hybrid DFT (HSE06) run on CrIr7 (Fm-3m), under biaxial strain of +3% in the (111) plane finished: calculated band gap = 0.00 eV
r2SCAN+SOC run on BaCaCuZn4Ge3 (P-4m2) finished: electronic density of states near the Fermi level (within about 0.4 eV) = 0.308 states/eV per atom
r2SCAN+D3(BJ) run on CuSnSb (I4mm) finished: calculated band gap = 0.00 eV
DFT (PBEsol) run on VNiSi (P-62m) (remark: not the ground state) finished: ΔH_f = -0.61 eV/atom
DFT (r2SCAN) run on PdNi6Au3Sn2 (P-3m1) finished: atomic volume = 14.1 Å^3/atom
DFT (PBEsol) run on IrNi5 (P-62m), under 4 GPa pressure finished: volume strain ε_V = -1.553 %
revTPSS run on Sr3HfZrO7 (I4mm), fixed Sr3HfTiO7 cell finished: calculated lowest direct band-gap energy E_dir = 3.676 eV
DFT (r2SCAN) run on infinite-layer SrCuO2 (P4/mmm), -3.6% biaxial strain in the (100) plane finished: atomic volume = 12.5 Å^3/atom
DFT-LDA run on UIr2Si2 (P4/nmm) (remark: not the ground state) finished: net magnetization = 0.17 μ_B/atom
DFT (PBEsol) run on Mg3Zn3Se4Te2 (P3m1) finished: ρ = 4.428 g/cc, nearest-neighbor distance averaged over all atoms = 2.528 angstrom, cell parameter a = 4.194 angstrom, lattice constant c = 20.68 angstrom, average of the 4 shortest interatomic distances from the Zn site = 2.538 angstrom
M06-SX run on CoGaAl (P4_2/mmc) finished: calculated band gap = 0.00 eV
PET-OMat-S (machine-learned potential) run on ordered Mg0.25Hg0.75Te (Amm2) finished: ΔH_f = -0.33 eV/atom
hybrid DFT (HSE06) run on NpRh2Ge2 (I4/mmm) finished: electronic density of states near the Fermi level (within about 0.2 eV) = 0.314 states/eV per atom, degree of spin polarisation around E_F = 4.64 %, max. atomic spin moment m_s = 3.858 μB
PET-MAD-S 1.6 (machine-learned potential) run on ScHfSn (P4/nmm) finished: wavenumber of the lowest-lying optical phonon at the Brillouin zone centre (negative if imaginary) = 90.86 cm-1
DFT (r2SCAN) run on Ge6SiC (P3m1), under biaxial strain of -1.2% in the (0001) plane finished: cell parameter a = 3.768 angstrom, lattice constant c = 12.60 angstrom, ρ = 5.103 g/cc, nearest-neighbor distance averaged over all atoms = 2.252 angstrom, smallest first-neighbour distance of carbon = 1.988 angstrom, longest C bond length in the first coordination shell = 1.988 angstrom
PBEsol+DMFT run on TiZn2Al5 (C2/m), +2% biaxial strain in the (010) plane finished: largest screened d-shell local moment in the paramagnetic phase = 0.121 μB, max. instantaneous d moment = 1.673 μB, QP mass enhancement = 1.070
r2SCAN+D3(BJ) run on C6H11NO5 (P1), +1.5% uniaxial deformation along [010], cell otherwise fixed finished: nearest-neighbor distance averaged over all atoms = 1.078 angstrom, smallest first-neighbour distance of nitrogen = 1.035 angstrom, longest N bond length in the first coordination shell = 1.052 angstrom
MACE-MPA-0 (machine-learned potential) run on BaAl4O7 (C2/c) finished: bulk modulus B_0 = 95 GPa
hybrid DFT (HSE06) run on Mg3Y4Sn (R-3m), -2.4% uniaxial strain along [11-20], other dimensions held finished: electronic density of states near the Fermi level (within about 0.2 eV) = 0.511 states/eV per atom
HSE03 run on InGaSe3 (P6_3/mmc) finished: calculated band gap = 0.00 eV
SG4 run on BaCuZn3 (Pm-3m), fixed BaPtZn3 cell finished: calculated band gap = 0.00 eV
r2SCAN+D3(BJ) run on AsCl3 (R-3), under 2 GPa pressure (remark: without LO-TO splitting) finished: highest phonon wavenumber at q = 0 (without LO–TO splitting) = 391 cm-1
DFT (r2SCAN) run on Mg2CdSnO4 (Imm2) finished: atomic volume = 16.2 Å^3/atom
hybrid DFT (HSE06) run on YSO (Cm) finished: atomic volume = 18.3 Å^3/atom
DFT (PBEsol) run on Ge6SnS3Se4 (Cm) finished: atomic volume = 21.6 Å^3/atom
DFT (r2SCAN) run on TiVO4 (Pmn2_1) finished: atomic volume = 11.0 Å^3/atom
DFT-LDA run on Y2Co5P2 (P4/mmm) finished: net magnetization = 0.00 μ_B/atom
DFT (r2SCAN) run on Pd8SbP2 (C2/m), +0.75% biaxial strain in the (100) plane finished: cell parameter a = 7.320 angstrom, cell length b = 10.90 angstrom, lattice constant c = 4.421 angstrom, ρ = 10.09 g/cc, nearest-neighbor distance averaged over all atoms = 2.415 angstrom, smallest first-neighbour distance of palladium = 2.359 angstrom
DFT (PBEsol) run on ordered PbS0.25Se0.5Te0.25 (F222), under biaxial strain of -1.5% in the (110) plane (remark: doubtful: it relaxed to a cell whose proportions differ from the given one's by over 8%) finished: strain energy per atom = 4.031 meV atom⁻¹, average in-plane normal stress (+ tensile, − compressive) = -1.526 GPa
DFT (PBEsol) run on ZnTiF6 (P-31c) finished: atomic volume = 12.6 Å^3/atom
hybrid DFT (HSE06) run on NaIrS2 (P-3m1) finished: atomic volume = 17.9 Å^3/atom
PBEsol+DMFT run on SrMnInP (P4/nmm) finished: largest screened d-shell local moment in the paramagnetic phase = 3.685 μB, max. instantaneous d moment = 3.814 μB